Calculations on fluorine substituting for tellurium in Ga2InTe3 [C2/m] (site 4i at 0.47 0 0.68, in the growth that favours it most) with r²SCAN+rVV10 with HSE06 band edges (remark: further charges may be stable) yield a formation energy (charge +1, Fermi level at VBM) of 0.70 eV, a formation energy (charge 0, Fermi level at VBM) of 1.33 eV and a formation energy (charge -1, Fermi level at VBM) of 1.85 eV.
Calculations on tellurium substituting for antimony in Mg3Sb2 [P-3m1] with r²SCAN+rVV10 with HSE06 band edges yield a charge-state transition level (0/1+) referenced to the VBM of 0.62 eV and a charge-state transition level (0/1+) under the CBM of 0.00 eV.
With r2SCAN, we obtain for a GaBe2CuSe4(101) slab [I-42m] (terminated by a half-occupied layer of Cu over Se) a theoretical electronic band gap of the surface of 2.00 eV.
With DD-RSH-CAM, we obtain for an interstitial hydrogen atom in AgBSe2 [I-42d] a charge-state transition level (1-/1+) referenced to the VBM of 0.96 eV and a charge-state transition level (1-/1+) under the CBM of 1.87 eV.
With r²SCAN+rVV10, we obtain for a Bi5MgLa3(10-11) slab [P63/mcm] (terminated by Bi over La and, on the other side, terminated by LaBi over Bi) a surface energy averaged over both terminations of 0.82 J/m² and an isotropic part of the mean tensile surface stress of 0.3 N/m.
Calculations on Cu vacancy in Cu3PSe4 [Pmn21] (site 2a at 0 0.15 0, in the growth that favours it most) with r²SCAN with HSE06 band edges yield a formation energy (charge 0, Fermi level at VBM) of 0.13 eV and a formation energy (charge -1, Fermi level at VBM) of 0.17 eV.
Calculations on Se vacancy in MgZn3Se4 [I-42m] with r²SCAN with HSE06 band edges yield a zero-phonon line for hole capture in charge state 0 of 1.34 eV, a lattice reorganization energy λ (h⁺ capture, initial q = 0) of 1.00 eV, an average phonon energy for hole capture in charge state 0 of 16 meV, a Huang–Rhys factor S (lower bound, hole capture, q = 0) of 61.0 and a classical barrier height E_b for nonradiative h⁺ capture at q = 0 of 0.03 eV.
With r²SCAN with HSE06 band edges, we obtain for an oxygen vacancy in Ti2CaSrO6 [Pmc21] (site 2b at 0.5 0.32 0.49) (remark: further charges may be stable) a charge-state transition level (1+/2+) referenced to the VBM of 3.87 eV, a charge-state transition level (1+/2+) under the CBM of 0.00 eV, a charge-state transition level (0/1+) referenced to the VBM of 3.88 eV and a charge-state transition level (0/1+) under the CBM of 0.00 eV.
Calculations on fluorine substituting for oxygen in GeS2O6 [P21/c] (site 4e at 0.3 0.72 0.59) with HSE06 yield a charge-state transition level (0/1+) referenced to the VBM of 2.47 eV, a charge-state transition level (0/1+) under the CBM of 2.59 eV, a charge-state transition level (1-/0) referenced to the VBM of 4.21 eV and a charge-state transition level (1-/0) under the CBM of 0.85 eV.
Calculations on an antimony interstitial in Al2Cs3Sb3 [P21/m] (in the growth that favours it most) with r²SCAN+rVV10 with HSE06 band edges yield a defect formation energy E^f for a mid-gap Fermi level of 1.74 eV.
With r2SCAN, we obtain for a Ce3CI5(011) slab [P-1] (terminated by I over I, I, Ce, Ce and CeI) a half the trace of the surface stress tensor (tensile positive) of 0.0 N/m.
With r²SCAN+rVV10 with HSE06 band edges, we obtain for InAl2As3 [Cc] a Fermi-level limit for hole doping measured upward from the top of the valence band of -0.35 eV and an n-type pinning energy below the conduction band minimum of -0.14 eV.
Calculations on K migration by the interstitial mechanism in In2O3 (bixbyite, charge +1) with RPA+ on r²SCAN's orbitals (remark: this method missed its lab check) yield a migration barrier in all three dimensions of 1.97 eV.
With HSE06, we obtain for the (11-20) surface of BaGe7P12 [R-3] (ending in half a plane of BaGe over P, from the bulk band edges) an E_vac − E_VBM of 4.80 eV.
With r²SCAN with HSE06 band edges, we obtain for potassium substituting for barium in BaMg3C4O12 [R32] (in the growth that favours it most) (remark: further charges may be stable) a formation energy (charge -1, Fermi level at VBM) of 1.75 eV.
With r²SCAN with HSE06 band edges, we obtain for gallium substituting for aluminum in TiSi2-type Al2Ru (in the growth that favours it most) a defect formation energy E^f for a mid-gap Fermi level of -0.02 eV.
With DD-RSH-CAM, we obtain for Si on Al's site in AuAlSe2 [Ibam] (remark: further charges may be stable) a charge-state transition level (1-/1+) referenced to the VBM of 1.61 eV and a charge-state transition level (1-/1+) under the CBM of 0.86 eV.
With r2SCAN, we obtain for a NiAg2O2(11-2) slab [C2/m] (terminated by AgO over Ni) a site-projected magnetic moment of the outermost Ni atoms of 0.90 Bohr magnetons.
Calculations on chlorine substituting for sulfur in SrB2S4 [P21/c] (site 4e at 0.27 0.01 0.86, in the growth that favours it most) with r²SCAN with HSE06 band edges (remark: further charges may be stable) yield a formation energy (charge +1, Fermi level at VBM) of -0.41 eV, a formation energy (charge 0, Fermi level at VBM) of 1.73 eV and a formation energy (charge -1, Fermi level at VBM) of 3.73 eV.
Calculations on a Zn2Cd3TeSe4(010) slab [Imm2] (terminated by Se over Zn) with r²SCAN+rVV10 yield a half the trace of the surface stress tensor (tensile positive) of 0.1 N/m.
With r²SCAN with HSE06 band edges, we obtain for an oxygen interstitial in zircon-type HfSiO4 (in the growth that favours it most) (remark: further charges may be stable) a formation energy (charge +1, Fermi level at VBM) of 2.88 eV, a formation energy (charge 0, Fermi level at VBM) of 3.82 eV, a formation energy (charge -1, Fermi level at VBM) of 6.96 eV and a formation energy (charge -2, Fermi level at VBM) of 10.10 eV.
Calculations on a dilute Co solute in Zr5SiSb3 [P63/mcm] with r2SCAN (remark: it replaces Si; with a chemical potential of -1.56 eV for the replaced atom) yield a solution enthalpy referenced to the pure solute element of -0.60 eV.
Calculations on Cs vacancy in Cs3LiTi7O16 [P1] (site 1a at 0 0 0) with r²SCAN with HSE06 band edges (remark: further charges may be stable) yield an unpaired electron count at charge +2 of 1 and an unpaired electron count at charge -1 of 0.00.
With DD-RSH-CAM, we obtain for antisite copper on the lutetium sublattice in CuLuSrS3 [Cmcm] (remark: further charges may be stable) a charge-state transition level (1-/0) referenced to the VBM of 0.90 eV, a charge-state transition level (1-/0) under the CBM of 1.89 eV, a charge-state transition level (2-/1-) referenced to the VBM of 1.47 eV and a charge-state transition level (2-/1-) under the CBM of 1.32 eV.